Computed values

DFT (r2SCAN) gives Ba3Ru2Sn7 (Cmmm) an interband ε2 (0.5 eV) of 63, an interband ε2 (0.75 eV) of 41, an interband ε2 (1 eV) of 44, an interband ε2 (1.25 eV) of 35, an interband ε2 (1.5 eV) of 20 and an interband ε2 (2 eV) of 12.

r²SCAN+rVV10 gives Eu2SnBr6 (R-3m) a states at the Fermi level of 0.15 per eV per atom.

DFT (r2SCAN) predicts that La5Ni2Te (I4/mcm) has an interband ε2 (3 eV) of 9.9 and an interband ε2 (5 eV) of 7.3.

DFT (r2SCAN) predicts that Mg4ZnTa3N8 (R-3m) has a shear modulus of 142 GPa, a Young's modulus of 349 GPa, a Poisson ratio of 0.23, a density of 8.18 g/cm³, a hydrostatic bulk modulus of 214 GPa and a universal anisotropy index of 0.29.

r²SCAN+rVV10 gives MnAl2Te4 (P-42m) a field gradient Vzz (Mn) of -1.23 ×10²¹ V/m², a field gradient's asymmetry (Mn) of 0.00, a quadrupole coupling size (Mn) of 9.83 MHz, a highest NQR line (Mn) of 2.95 MHz, a field gradient Vzz (Al) of -0.21 ×10²¹ V/m² and a field gradient's asymmetry (Al) of 0.64.

DFT (r2SCAN) gives MgHfTeO6 (P-31c) an electron density of states mass of 0.60 m_e, an effective density of conduction states at 300 K of 1.2e+19 per cm³, a distance to the next conduction band of 0.26 eV, a hole mass of 4.2 m_e, a hole density of states mass of 16 m_e and an effective density of valence states at 300 K of 1.6e+21 per cm³.

DFT (r2SCAN) gives Pa2Os2In (P4/mbm) a colour CIELAB (L*) of 82, a colour CIELAB (a*) of 3, a colour CIELAB (b*) of 0.00 and a colour CIELAB (C*) of 3.

DFT (r2SCAN) gives HfZrB4 (Immm) a colour CIELAB (L*) of 77, a colour CIELAB (a*) of 0.00, a colour CIELAB (b*) of 1 and a colour CIELAB (C*) of 1.